Simulation summary

Compound	System	Theory	Remark	Result
amorphous InGaZnO4 (cooled at 3 K/ps)	Zn atom (bonded to 4 O; 2.68 Å from the defect) at an O vacancy (charge +2; the missing O was bonded to 2 Ga and 1 Zn; nearest metals Ga at 1.9 Å, Ga at 2.0 Å, Zn at 2.7 Å, Zn at 2.8 Å and Zn at 3.2 Å)	r2SCAN	such values missed their lab check; a learned potential made the glass	⁶⁷Zn quadrupole coupling constant (C_Q) 29.4 MHz; quadrupolar asymmetry 0.48
clean Cu(111)	surface Cu atom (bonded to 9 Cu, and to N of the adsorbate; 0.1 Å above the adsorbate-free surface's top heavy atom; one of 2 alike) beside intact adsorbed NH2, coverage 1.14 per nm²	r2SCAN+rVV10	-	min. Cu-Cu bond distance 2.50 Å; d_max(Cu–Cu) 2.61 Å; d(Cu–N_ads) 1.96 Å
gas-phase reaction Bi(OtBu)3 → Bi(OtBu)2 + OtBu	-	a collision-limit estimate on PBE0-D3(BJ)	not checked against measurements	log10 k_∞ (s⁻¹), upper bound, 200 °C -8.3; log10 k_∞ (s⁻¹), upper bound, 300 °C -3.2; log10 k_∞ (s⁻¹), upper bound, 400 °C 0.3
Si3Ge (P-4m2) with Sn on 4.17% of the Si sites (1.5×10²¹ cm⁻³)	ordered alloy, periodic array of neutral dopants, site beside 2 Si and 2 Ge, at the undoped r2SCAN lattice, site symmetry mm2, no spin-orbit coupling	TASK on r2SCAN geometries	not checked against measurements; another form is close in energy, and other methods may prefer it	doped-to-undoped conduction band velocity ratio at the filling level for one electron per dopant, corrected for supercell band folding 1; Bloch character of the unfolded conduction band at the filling level for one electron per dopant atom 97 %; contribution of tin orbitals to the conduction band at the hypothetical Fermi surface for one electron per dopant 3.9 %; fraction of the conduction band on the replaced host atom prior to doping, at the filling level for one electron per dopant 3.0 %